At the GGA-PBE level, orthorhombic SrAl$_2$TiO$_6$ [Imm2] (biaxially strained by -3% in the (010) plane) shows a lattice constant a of 5.272 Å, a lattice constant b of 7.760 Å, a lattice constant c of 4.995 Å, a density of 4.639 g/cm³, a mean distance to the nearest neighbour of 1.898 Å and a shortest distance from Sr to its first shell of neighbours of 2.249 Å. According to r²SCAN, monoclinic MnZnSb$_2$O$_7$ [C2] has a net moment of 0.5 μB per atom.